DFT results

compound & system & functional & remark & result \\
\hline
thermally driven atomic layer deposition of TiSi$_{2}$ on TiSi$_{2}$(111) (C54 phase, Si termination) with the Ti(C$_{6}$H$_{6}$)$_{2}$ half-cycle followed by the SiH$_{3}$CH$_{3}$ half-cycle & doses: 10 Pa for 2 s then 100 Pa for 10 s, with 5 s purges & a mean-field microkinetic model on rev-vdW-DF2 (worse than guessing on published processes) & this model missed its lab check; the model has no sink for the precursor's carbon, so any that stays limits growth; saturation is unsure, as dense layers rebuild the surface; no growth of TiSi2, with solid C favoured; that may be false, as this functional puts deposition too far uphill; not yet steady & net number of Si atoms deposited per unit area per cycle at 200 °C 0.00 atoms/nm²; net number of Ti atoms deposited per unit area per cycle at 200 °C 0.00 atoms/nm²; net number of Si atoms deposited per unit area per cycle at 300 °C 0.00 atoms/nm²; net number of Ti atoms deposited per unit area per cycle at 300 °C 0.00 atoms/nm² \\
three-step thermal ALD of WSi$_{2}$ with WCl$_{6}$, SiHCl$_{3}$ and H$_{2}$ pulses, in that order, on Si-terminated tetragonal WSi$_{2}$(112) & doses: 10 Pa for 2 s then 100 Pa for 10 s then 100 Pa for 10 s, with 5 s purges & a mean-field microkinetic model on rev-vdW-DF2 (worse than guessing on published processes) & this model missed its lab check; some by-products' volatility is assumed; saturation is unsure, as dense layers rebuild the surface; no growth of WSi2, with solid WCl4 favoured; that may be false, as this functional puts deposition too far uphill; not yet steady & net number of Si atoms deposited per unit area per cycle at 100 °C 0.00 atoms/nm²; net number of W atoms deposited per unit area per cycle at 100 °C 0.00 atoms/nm² \\
thermal ALD recipe for TaSi$_{2}$ on silicon-terminated TaSi$_{2}$(10-12) with Ta(N(CH$_{3}$)$_{2}$)5 dosed before SiH$_{4}$ & doses: 10 Pa for 2 s then 100 Pa for 10 s, with 5 s purges & a mean-field microkinetic model on r²SCAN+rVV10//rev-vdW-DF2 (worse than guessing on published processes) & this model missed its lab check; the model has no sink for the precursor's carbon, so any that stays limits growth; saturation is unsure, as dense layers rebuild the surface; no growth of TaSi2, with solid Si3N4 favoured; that may be false, as this functional puts deposition too far uphill & net number of Si atoms deposited per unit area per cycle at 200 °C 0.00 atoms/nm²; net number of Ta atoms deposited per unit area per cycle at 200 °C 0.00 atoms/nm² \\